First-principles data

Sr₃Mn₂GaO₉ in #164 by r2SCAN+U => mean atomic volume 11 Å^3/atom
YMg₂Au₂ in #11 by r2SCAN => mean atomic volume 21 Å^3/atom